First-principles data

CsVCl3 in P63/mmc by rSCAN => calculated band-gap energy 0.52 eV
orthorhombic BiGa₂AlN₄ in #40 by HSE06 => calculated band-gap energy 0.90 eV